Computed values

Calculations on CrB-type vanadium monoboride with HSE06 + spin-orbit coupling yield a thermoelectric power of the undoped crystal parallel to the c axis at 300 K of -16 μV K⁻¹, a thermoelectric power of the undoped crystal parallel to the c axis at 600 K of -26 μV K⁻¹ and a thermoelectric power of the undoped crystal parallel to the c axis at 900 K of -32 μV K⁻¹.
With DFT-r2SCAN, we obtain for B4C (Cm) a B–C nearest-neighbor distance of 1.43 Å and a shortest B–B bond length of 1.74 Å.
With r2SCAN+U and HSE06, we obtain for Zn2NiTeO6 (C2/c, #15) a static relative permittivity of 12.4.
Calculations on NaLa2IrO6 (P2_1/c, #14) (T = 300 K) with DFT-r2SCAN yield a cubic-to-harmonic force ratio in percent at classical thermal displacements of 17, a four-phonon percentage of the total scattering rate of heat-carrying phonons of 5 and a percentage contribution of tunneling to thermal conductivity of 9.
With DFT-r2SCAN, we obtain for LiSr2ReN4 (P2_1/m, #11) a percent change in lattice parameter a per 1% change in volume of 0.24, a percent change in lattice parameter b per 1% change in volume of 0.35 and a Δc/c (%) per 1% ΔV/V of 0.41.
With DFT-r2SCAN, we obtain for the 4f core orbital of gold in ScAu3 (Pmmn, #59) (reference: gold, in space group 225) a core-electron binding energy (CEBE) measured from the Fermi level of 84.43 eV, a BE shift of 0.43 eV, an initial-state contribution to the binding energy shift of 0.41 eV and a screening correction to the initial-state core-level shift of 0.02 eV.
Calculations on SrAu2Si2 (I4/mmm, #139) with DFT-r2SCAN yield a pressure derivative of the highest mode frequency of 10.8 cm-1/GPa, a Grüneisen parameter of the highest-frequency mode of 2.69, a lowest mode gamma of vibrations at 50 cm-1 or higher of 1.58 and a B of 95 GPa.
Calculations on LiBeAs (P4/nmm) with r2SCAN + spin-orbit coupling yield an intrinsic conductivity normalised by the relaxation time τ at 900 K of 0.0023 ×10¹⁸ per Ω m s.